With r2SCAN meta-GGA, we obtain for the coherent twin boundary on (111) in cubic ZnTe (space group F-43m, cubic) (rotational twin, εzz = +3% (z normal to the twin plane), with the work term at that fixed stress included) an expansion normal to the fault of 0.012 Å and a step in an electron's potential energy across the fault (going towards the cation face) of -0.007 eV. With r2SCAN meta-GGA, we obtain for the antiphase boundary on (110) in cubic CdSe (space group F-43m, cubic) (laterally displaced from the ideal structure) an expansion normal to the fault of 0.115 Å. Calculations on the I1 stacking fault on (0001) in hexagonal ZnO (space group P63mc, hexagonal) (εxx = εyy = −2%, with x and y in the plane) with r2SCAN meta-GGA yield an expansion normal to the fault of 0.007 Å and a step in an electron's potential energy across the fault (going towards the cation face) of -0.055 eV. With r2SCAN meta-GGA, we obtain for the intrinsic stacking fault on (111) in cubic BN (space group F-43m, cubic) (εxx = εyy = −2%, with x and y in the plane) an expansion normal to the fault of 0.034 Å and a step in an electron's potential energy across the fault (going towards the cation face) of 0.056 eV.